| Formula | Space group | System | Method | Remark | Result |
|---|---|---|---|---|---|
| monoclinic Rh₃Ni₂ | C2/m, No. 12 | - | PET-OMat-S (machine-learned potential) | - | lowest optical phonon at the zone centre (negative if imaginary) 157.0 cm⁻¹ |
| monoclinic In₂Ge₂O₇ (indium germanate) | C2/m, No. 12 | at 12 GPa | HLE16 | - | mean electronic relative permittivity 3.129; long-wavelength refractive index (mean over directions) 1.769 |
| orthorhombic Ce₂Ru₂Zn | Immm, No. 71 | - | DFT-r2SCAN | - | density 9.255 g/cm³; mean distance to the nearest neighbour 2.660 Å; lattice constant a 4.417 Å; lattice constant b 5.836 Å; lattice constant c 7.624 Å; mean distance from the Ce site to its 15 nearest neighbours 3.242 Å |
| tetragonal Mg₂CdZnO₄ | P-4m2, No. 115 | - | DFT-PBEsol | - | elastic constant C33 139.2 GPa; elastic constant C44 52.08 GPa; Poisson's ratio (Hill average) 0.372; longitudinal speed of sound in a polycrystal 5.986 km/s; transverse speed of sound in a polycrystal 2.698 km/s; elastic Debye temperature 386.8 K |
| Ir6SiGe | I-42m | +2.25% uniaxial strain along [001] | PET-MAD-S 1.6 (machine-learned potential) | without LO-TO splitting | highest zone-center phonon frequency 355 cm⁻¹ |
| CaHfPt2 | P4/mmm | - | PET-OMat-S (machine-learned potential) | - | elastic constant C44 33.70 GPa; Poisson's ratio (Hill average) 0.333; longitudinal speed of sound in a polycrystal 3.476 km/s; transverse speed of sound in a polycrystal 1.740 km/s; elastic Debye temperature 212.8 K |
| ScInN2 | Pmn21 | - | PET-OMAD-S (machine-learned potential) | - | formation energy -0.87 eV per atom |
| trigonal AgCu₂Al₂ | P3m1, No. 156 | - | PET-MAD-S 1.6 (machine-learned potential) | - | lowest optical phonon at the zone centre (negative if imaginary) 97.19 cm⁻¹ |